amorphous gallium-zinc oxide (5:1 Ga:Zn), Ga atom (bonded to 4 O; 3.79 Å from the defect) at interstitial H (charge -1; as H on metal; nearest metals Ga at 1.5 Å, Ga at 2.4 Å, Ga at 2.6 Å, Ga at 3.0 Å and Ga at 3.1 Å)
functional: LAK on r2SCAN geometries
remark: such values missed their lab check; a learned potential made the glass; usually not the lowest form at this charge
quadrupole coupling C_Q of ⁷¹Ga: 26.0 MHz

amorphous Ga-Zn oxide (Ga:Zn = 2:1), Ga atom (bonded to 5 O; 3.29 Å from the defect) at an O vacancy holding two H (charge +2; as one H on metal and a hydroxyl; the missing O was bonded to 2 Ga and 1 Zn; nearest metals Ga at 1.7 Å, Zn at 2.0 Å, Ga at 2.5 Å, Zn at 2.9 Å and Ga at 3.1 Å)
functional: r2SCAN
remark: such values missed their lab check; a learned potential made the glass; includes a lasting rearrangement of the glass
quadrupole coupling C_Q of ⁷¹Ga: 15.9 MHz
field-gradient asymmetry η: 0.29

a-InGaZnO4 (cooling rate 3 K/ps), Ga atom (bonded to 4 O; 2.89 Å from the defect) at an O vacancy holding one H (charge -1; as H on metal; the missing O was bonded to 1 In, 1 Ga and 1 Zn; nearest metals Ga at 1.6 Å, In at 1.9 Å, Zn at 1.9 Å, Ga at 3.2 Å and In at 3.5 Å)
functional: HSE06 on r2SCAN geometries
remark: such values missed their lab check; a learned potential made the glass; metals trap two of the electrons, and in HSE06 such forms are almost never as stable as charge +1; includes a lasting rearrangement of the glass
quadrupole coupling C_Q of ⁷¹Ga: 11.7 MHz

amorphous Ga2O3, Ga atom (bonded to 4 O; to 5 O without the defect; 2.05 Å from the defect) at an O vacancy (charge 0; the missing O was bonded to 3 Ga; nearest metals Ga at 1.6 Å, Ga at 1.8 Å, Ga at 2.1 Å, Ga at 3.1 Å and Ga at 3.3 Å)
functional: LAK on r2SCAN geometries
remark: such values missed their lab check; a learned potential made the glass
quadrupole coupling C_Q of ⁷¹Ga: 20.3 MHz

amorphous In-Ga-Zn oxide (In:Ga:Zn = 1:4:1), Ga atom (bonded to 4 O; 3.96 Å from the defect) at interstitial H (charge -1; as a hydroxyl; nearest metals Ga at 2.4 Å, In at 2.7 Å, Ga at 3.0 Å, Ga at 3.3 Å and Ga at 3.4 Å)
functional: r2SCAN
remark: such values missed their lab check; a learned potential made the glass; metals trap two of the electrons, and in HSE06 such forms are almost never as stable as charge +1; includes a lasting rearrangement of the glass
quadrupole coupling C_Q of ⁷¹Ga: 29.5 MHz
field-gradient asymmetry η: 0.07

amorphous indium gallium zinc oxide with an atomic ratio of In:Ga:Zn = 1:2:1, Ga atom (bonded to 5 O; 2.35 Å from the defect) at interstitial H (charge +1; as a hydroxyl; nearest metals Ga at 2.3 Å, Ga at 2.4 Å, In at 2.8 Å, Ga at 2.9 Å and In at 3.0 Å)
functional: HSE06 on r2SCAN geometries
remark: such values missed their lab check; a learned potential made the glass; includes a lasting rearrangement of the glass
quadrupole coupling C_Q of ⁷¹Ga: 24.6 MHz

amorphous indium-gallium oxide (1:5 In:Ga), Ga atom (bonded to 5 O; 3.66 Å from the defect) at an O vacancy holding one H (charge -1; as H on metal; the missing O was bonded to 1 In and 2 Ga; nearest metals Ga at 1.6 Å, Ga at 2.0 Å, In at 2.2 Å, Ga at 3.3 Å and Ga at 3.3 Å)
functional: LAK on r2SCAN geometries
remark: such values missed their lab check; a learned potential made the glass; metals trap two of the electrons, and in HSE06 such forms are almost never as stable as charge +1
quadrupole coupling C_Q of ⁷¹Ga: -12.4 MHz

amorphous In-Ga oxide (In:Ga = 2:1), Ga atom (bonded to 6 O; 3.50 Å from the defect) at an O vacancy holding one H (charge +1; as H on metal; the missing O was bonded to 2 In and 2 Ga; nearest metals Ga at 1.8 Å, Ga at 2.6 Å, In at 2.7 Å, Ga at 3.5 Å and Ga at 3.5 Å)
functional: LAK on r2SCAN geometries
remark: such values missed their lab check; a learned potential made the glass; includes a lasting rearrangement of the glass
quadrupole coupling C_Q of ⁷¹Ga: -8.8 MHz

amorphous gallium-zinc oxide (1:1 Ga:Zn), Ga atom (bonded to 4 O at 1.83 to 1.90 Å), defect-free, quenched sample 5
functional: LAK on r2SCAN geometries
remark: such values missed their lab check; a learned potential made the glass
quadrupole coupling C_Q of ⁷¹Ga: -7.9 MHz

amorphous indium gallium zinc oxide with an atomic ratio of In:Ga:Zn = 3:2:1, Ga atom (bonded to 5 O; to 4 O without the defect; 2.33 Å from the defect) at interstitial H (charge -1; as a hydroxyl; nearest metals Ga at 2.3 Å, Ga at 2.5 Å, In at 2.6 Å, In at 3.1 Å and In at 3.2 Å)
functional: r2SCAN
remark: such values missed their lab check; a learned potential made the glass; metals trap two of the electrons, and in HSE06 such forms are almost never as stable as charge +1; includes a lasting rearrangement of the glass
quadrupole coupling C_Q of ⁷¹Ga: -11.0 MHz
field-gradient asymmetry η: 0.29

amorphous indium gallium zinc oxide with an atomic ratio of In:Ga:Zn = 2:3:1, Ga atom (bonded to 4 O; 3.73 Å from the defect) at an O vacancy holding one H (charge +1; as H on metal; the missing O was bonded to 1 In and 2 Ga; nearest metals Ga at 1.6 Å, In at 2.5 Å, Ga at 2.8 Å, Ga at 2.8 Å and In at 3.2 Å)
functional: HSE06 on r2SCAN geometries
remark: such values missed their lab check; a learned potential made the glass; includes a lasting rearrangement of the glass
quadrupole coupling C_Q of ⁷¹Ga: -7.9 MHz

amorphous In-Ga-Zn oxide (In:Ga:Zn = 4:1:1), Ga atom (bonded to 5 O at 1.84 to 2.03 Å), defect-free, quenched sample 6
functional: r2SCAN with semicore states
remark: such values missed their lab check; a learned potential made the glass
quadrupole coupling C_Q of ⁷¹Ga: -22.7 MHz

amorphous indium-gallium oxide (1:1 In:Ga), Ga atom (bonded to 5 O; 3.98 Å from the defect) at an O vacancy (charge +2; the missing O was bonded to 3 In; nearest metals In at 2.7 Å, In at 2.7 Å, Ga at 2.8 Å, In at 2.9 Å and In at 3.2 Å)
functional: r2SCAN
remark: such values missed their lab check; a learned potential made the glass
quadrupole coupling C_Q of ⁷¹Ga: -18.1 MHz
field-gradient asymmetry η: 0.03